Formula; System; Functional; Remark; Result
a free-standing (111) film of 8 cation layers cut from cubic (Fm-3m) ZrO2; bare, held to its symmetry; one-shot HSE06 on r2SCAN+rVV10 orbitals and geometries; "not checked against measurements; keeps its phase only while its symmetry is held"; "surface energy (mean of both faces) 0.96 J/m2; energy relative to the bulk monoclinic (P21/c) phase 341.6 meV per cation"
a free-standing (011) film of 16 cation layers cut from monoclinic (P21/c) HfO2; bare; r2SCAN+rVV10; not checked against measurements; "surface energy (mean of both faces) 1.98 J/m2; energy relative to the bulk monoclinic (P21/c) phase 288.5 meV per cation; magnitude of the difference between its faces' vacuum levels 0.01 eV"